Within r2SCAN+rVV10, the (100) surface of ScTaRu2Si2 (space group Pmn21) (6.0 Å film) is found to have a work function φ of 4.48 eV.

Within HSE06@PBE, neutral Al on the As site in tetragonal Al5P4As (space group I-4, no. 82) (40-atom cell) (remark: doubtful) is found to have a computed largest gap near EF of 0.684 eV.

Within DFT (r2SCAN), a neutral H interstitial in TaNbCN (space group Pmm2) (32-atom cell, from the pure elements) is found to have a defect formation enthalpy ΔHf of -0.15 eV.

A neutral Mg monovacancy in B2 AuMg (32-atom cell, Au-rich) was studied in PET-OMAD-S (machine-learned potential), where its defect formation enthalpy ΔHf equals 0.80 eV.

SnWO5 (space group Pmc21) was studied in DFT (PBEsol), where its computed band gap equals 0.59 eV.

monoclinic NbSiC2 (space group Cm, no. 8) (under +1.2% of biaxial strain in the (11-20) plane (on the ordered crystal's own axes)) was studied in DFT (r2SCAN), where its DOS within ~0.4 eV of EF equals 0.267 states/eV per atom.

Within DFT (PBE), monoclinic AgCu2Sn (space group P2_1/m, no. 11) is found to have a DOS within ~0.2 eV of EF of 0.280 states/eV per atom.

Within DFT (LDA), 3C-silicon carbide(110) surface (space group F-43m, no. 216) (6.2 Å film, hydrogen-capped) is found to have an electron affinity χ of 2.94 eV.

Within DFT (PBEsol), cubic CaTaO3 (space group Pm-3m, no. 221) is found to have a DOS within ~0.4 eV of EF of 0.231 states/eV per atom.

Within DFT (PBEsol), NaCl-type lanthanum monotelluride(110) surface (9.0 Å film) is found to have a computed band gap of 0.00 eV. Measurements on bulk LaTe (NaCl type, Fm-3m) find a band gap of 0 eV (a metal, no gap).

Within DFT (LDA), a neutral Sn monovacancy (site 2 of 2) in trigonal SnGe3 (space group P3m1, no. 156) (32-atom cell) (remark: doubtful) is found to have a DOS within ~0.4 eV of EF of 0.235 states/eV per atom.

A neutral Pt interstitial in orthorhombic PtCo2Si6 (space group Immm, no. 71) (36-atom cell, from the pure elements) was studied in DFT (r2SCAN) (remark: doubtful: it includes the strain energy of another functional's geometry), where its defect formation enthalpy ΔHf equals 0.28 eV.

Within DFT (LDA), a nanosheet of orthorhombic Ge2SSe (space group Pmc2_1, no. 26) (2 layers) is found to have a cleavage energy Ecl of 0.48 J m-2.

rhombohedral NaTlO2 (space group R-3m, no. 166) was studied in LAK, where its computed largest gap near EF equals 1.127 eV and its computed HOMO-LUMO energy gap ΔEHL equals 1.127 eV.

Within MS2, trigonal Si2CGe (space group P3m1, no. 156) (remark: doubtful: it includes the strain energy of another functional's geometry) is found to have an enthalpy of formation of 0.43 eV per atom.

Within DFT (PBE), a sheet of Y2C2IBr (remark: doubtful) is found to have a DOS within ~0.4 eV of EF of 0.240 states/eV per atom.

Within DFT (PBEsol), a film with its surfaces parallel to the (10-10) planes of WMoGe2 (about 8 Å thick) is found to have a unit-cell parameter a of 3.143 Å, a cell parameter along the b axis of 7.265 Å, a mean nearest-neighbour (NN) spacing of 2.500 Å and a distance between the outermost atomic planes of 7.223 Å.

monoclinic Cd2HgZn2Se5 (space group Cm, no. 8) was studied in Stillinger-Weber (force field), where its shear modulus (VRH average) equals 27.38 GPa, its E_VRH equals 71.05 GPa and its highest Γ-point phonon frequency of the simulation cell equals 318.2 cm-1.

P replacing O (site 1 of 5) in monoclinic In2GeSiO7 (space group Cm, no. 8) (1 in 21) was studied in DFT (r2SCAN), where its net magnetic moment of the simulation cell (spin only) equals 1 μ_B and its largest on-site spin moment equals 0.358 μ_B.

rhombohedral InGaSe2 (space group R3m, no. 160) was studied in HSE06@PBE (remark: doubtful: the step to a band edge, which was taken from another method's bands, may not hold here), where its computed band gap equals 0.74 eV.

Within DFT (PBE), monoclinic RuRh(001) surface (space group C2/m, no. 12) (4.6 Å film) is found to have a surface energy σ of 2.53 J m-2.

Within DFT (PBEsol), rhombohedral Sr4SSe3(10-10) surface (space group R-3m, no. 166) (5.0 Å film) is found to have an electron affinity χ of 3.44 eV.

Within PET-OMat-S (machine-learned potential), Si replacing Ga (next to 2 As and 2 P) in monoclinic Ga2Al2As3P (space group Pm, no. 6) (1 in 8) is found to have a substitution energy E_sub of 1.05 eV.

A nanosheet of rhombohedral SnSb2Te4 (space group R-3m, no. 166) (1 layer) was studied in DFT (LDA), where its E_vac − E_VBM equals 5.15 eV.